Computed values

Formula; Case; Theory; Remark; ¹⁷O QCC (C_Q) [MHz]
amorphous InGaZnO4 (cooled at 3 K/ps); "O atom (bonded to 1 Ga and 2 Zn; 1.74 Å from the defect) at interstitial H (charge +1; as a hydroxyl; nearest metals In at 2.5 Å, In at 2.7 Å, In at 2.7 Å, Zn at 2.7 Å and Ga at 2.7 Å)"; LAK on r2SCAN geometries; "such values missed their lab check; a learned potential made the glass"; 3.47